We ran r2SCAN molecular dynamics on one impact of a neutral 35 eV Ar atom on bare m-HfO2(-111) surface (incident along the normal, aimed at a point 0.1 Å from the highest Hf atom, on a line that passes 1.69 Å from O at the top and 0.10 Å from Hf 0.9 Å below the top, slab at 0 K, depths below the host's highest atom, negative above it) (remark: one trajectory, not a mean) and found that its PE gain (t = 1 fs) is -0.02 eV, its PE gain (t = 6 fs) is -0.03 eV, its PE gain (t = 11 fs) is 0.06 eV, its PE gain (t = 16 fs) is 0.97 eV, its PE gain (t = 21.2 fs) is 8.32 eV and its PE gain (t = 26.2 fs) is 28.75 eV.
When one impact of a neutral 50 eV Ar atom on bare Si(100), with buckled dimers (p(2×2)) (incident along the normal, on a line that passes 1.79 Å from Si at the top and 0.84 Å from Si 1.4 Å below the top, slab at 0 K, depths below the host's highest atom, negative above it) is calculated with r2SCAN molecular dynamics (remark: one trajectory, not a mean), the PE gain (t = 27.3 fs) is 15.59 eV, the PE gain (t = 74.9 fs) is 26.58 eV, the PE gain (t = 207 fs) is 30.22 eV, the PE gain (t = 279 fs) is 27.42 eV, the PE gain (t = 357 fs) is 22.43 eV and the PE gain (t = 399 fs) is 21.59 eV.